Computed values

[DFT-r2SCAN] a-InGaZnO₄ (cooling rate 270 K/ps), In atom (bonded to 4 O; to 6 O without the defect; 3.71 Å from the defect) at interstitial H (charge +1; as a hydroxyl; nearest metals Zn at 2.6 Å, Zn at 2.6 Å, Zn at 2.7 Å, In at 2.9 Å and Ga at 3.1 Å) (remark: such values missed their lab check, which had only other elements; a learned potential made the glass): quadrupole coupling C_Q of ¹¹⁵In = 245 MHz, field-gradient asymmetry η = 0.60